Calculations on a surface N atom (bonded to H and Si, and to Si of the adsorbate; level with the adsorbate-free surface's top heavy atom) beside the adsorbed product of the step N-H* + N-SiCl3* → (N)2SiCl2* + HCl (earlier: SiCl4 binds at N-H and loses Cl as HCl) on Si3N4(0001) (β phase, NH2: 6.0 nm⁻², NH: 6.0 nm⁻²) (coverage 0.67 × 10¹⁴ cm⁻²) with PBEsol ΔSCF on r2SCAN+rVV10 geometries (remark: its lab check passed, but had no case like this; the product may have lower forms) yield a N 1s core ionization energy (relative to the vacuum level of the surface with no adsorbate, calibrated using one experimental peak) of 401.97 eV and a ΔE_B(N 1s) relative to the substrate line of 1.41 eV.